Simulation summary

Within HSE06, the titanium–silicon complex (Ti_Si–Si_C) in 4H-silicon carbide (4H polytype, charge -1, spin 1/2, on the quasi-cubic site of C and the quasi-cubic site of Si, about Cs symmetry, nucleus: Si with 4 C at 1.84 to 1.89 Å, 3.16 Å from the atom with the most spin, mean of 2 alike) (remark: the isotropic part lacks core polarization) is found to have a ²⁹Si a_iso of -10.9 MHz and a b(²⁹Si) (A∥ = a + 2b) of -0.73 MHz.
An interstitial calcium atom in Si (silicon) (charge 0, spin 1, about C3v symmetry, nucleus: Si with 4 Si at 2.34 to 2.36 Å, 4.56 Å from the atom with the most spin, mean of 6 alike) was studied in PBEsol on HSE06 geometries (remark: probably depends on the cell's size; rough, as it's sensitive to the k-mesh; the isotropic part lacks core polarization), where its ²⁹Si a_iso equals -16.8 MHz and its b(²⁹Si) (A∥ = a + 2b) equals 0.03 MHz.